DFT results

According to harmonic transition-state theory on r2SCAN+rVV10//rev-vdW-DF2, the reaction of adsorbed Si3H8 with adsorbed Cl to form adsorbed SiH3SiH2SiH2 and adsorbed HCl on the Si-terminated (112) surface of WSi2 in the tetragonal structure (remark: the same calculation in rev-vdW-DF2 missed its lab check on barriers) has a log10 of the forward rate constant in s⁻¹ at 200 °C, per site at unit coverages of -2.5, a log10 of the forward rate constant in s⁻¹ at 300 °C, per site at unit coverages of 0.0, a log10 of the forward rate constant in s⁻¹ at 400 °C, per site at unit coverages of 1.9 and a log10 of the backward rate constant in site⁻¹ s⁻¹ at 300 °C and unit coverages of 5.0. At the r2SCAN + a Boltzmann size-effect model level, TaPd2 in Immm, no. 71 (monocrystalline, zero surface specularity, mean over crystallographic orientations) (remark: not checked against measurements; its bulk resistivity comes from a calculation that missed its lab check) shows a 295 K resistivity of a 5 nm-thick film of 32.0 uOhm cm, a 295 K resistivity of a 10 nm-thick film of 25.4 uOhm cm, a 295 K resistivity of a 20 nm-thick film of 21.8 uOhm cm and a 295 K resistivity of a 50 nm-thick film of 19.7 uOhm cm. According to rev-vdW-DF2, the reaction TaN* → Ta* + N* on N-terminated ε-TaN(10-11) (remark: the barrier may be far too high, as the path may not begin at the reactant's lowest pose) has a TS Ta···N distance (bond cleavage) of 3.26 Å, a magnitude of the TS imaginary frequency with the slab atoms held fixed of 37 cm⁻¹, a net charge on the adsorbate at the saddle point (Bader partitioning) of -0.49 e and a zero-point energy contribution to the forward activation barrier of -0.03 eV. According to PBE0-D3(BJ)//ωB97X-D3(BJ), the gas-phase dissociative electron attachment e⁻ + RhCp(CO)(PH3) → Rh(CO)(PH3) + Cp⁻ (remark: not checked against measurements) has a thermochemical reaction threshold ΔE(0 K) of 1.79 eV.